Computed values

rev-vdW-DF2 run on MoOCl₃ adsorbed on the Mo(110) surface precovered with 10.7 × 10^14 Si atoms/cm², A = 1.12 nm² (remark: the surface itself rearranges) finished: shortest interfacial Mo–Si bond, adsorbate Mo to surface Si = 2.37 Å, shortest Mo-Mo bond length at the adsorbate/surface interface = 2.87 Å, shortest interfacial Cl–Si bond, adsorbate Cl to surface Si = 2.15 Å, shortest interfacial O–Si bond, adsorbate O to surface Si = 1.79 Å, shortest interfacial O–Mo bond, adsorbate O to surface Mo = 2.17 Å, longest intra-adsorbate Mo-Cl bond length = 2.71 Å
rev-vdW-DF2 run on MoO₂Cl₂/Si-terminated Mo₃Si(110) with an H precoverage of 14.8 nm⁻², A = 1.35 nm² (remark: the layer rearranges into a higher form than its reference, and a lower one may exist; an adsorbed state may be short-lived) finished: shortest interfacial Mo–Si bond, adsorbate Mo to surface Si = 2.38 Å, shortest Mo-Mo bond length at the adsorbate/surface interface = 2.72 Å, shortest interfacial Cl–Mo bond, adsorbate Cl to surface Mo = 2.79 Å, shortest interfacial O–Si bond, adsorbate O to surface Si = 1.67 Å, shortest interfacial O–Mo bond, adsorbate O to surface Mo = 2.19 Å, longest intra-adsorbate Mo-Cl bond length = 2.60 Å